With r2SCAN meta-GGA, we obtain for a defect pair of a substitutional Ga impurity at the In site and a vacancy on the O sublattice in bixbyite indium sesquioxide (net charge +2, at the In lattice position having 6 O atoms 2.13 to 2.23 Å away) (remark: such values missed their lab check, which had only other elements) an initial-state In 3d core-level shift (CLS, binding-energy scale) from the perfect lattice for one atom in the shell 2.8 Å from the defect center, ranked 3rd of the shell's 3 site classes by decreasing value of 1.00 eV, an In 3d BE(defective) − BE(pristine), initial state only, single atom, 2nd highest value of 3 kinds of site at 2.8 Å from the defect centre of 1.12 eV, an initial-state ΔEB(In 3d), defective minus perfect crystal, for a single atom 2.8 Å from the defect centre (highest signed value of 3 site types there) of 1.18 eV and an In 3d binding energy shift relative to defect-free bulk in the initial-state approximation (single atom 4.3 Å from the defect centre) of 0.49 eV.